DFT results

According to LDA, MnCN₂ (P6₃/mmc) (remark: not the ground state; doubtful: it relaxed to a cell whose proportions differ from the given one's by over 8%) has a highest spin moment of any atom of 1.896 Bohr magnetons. At the MACE-MPA-0 (machine-learned potential) level, MnFe₈Pt₂Pd (Amm2) (remark: not the ground state) shows a bulk modulus K of 151 GPa. According to GGA-PBEsol, ScNiO₃ (Pnma) has a net magnetic moment μ of 0.19 μB/atom. According to TASK, PtTe (R3̄m) ([112̄0]–[11̄00] shear strain: +1.5%) has an average DOS within approximately ±0.2 eV of the Fermi level of 0.413 states/eV per atom and a mean magnitude of the group velocity on the Fermi surface of 8.857 10⁵ m/s.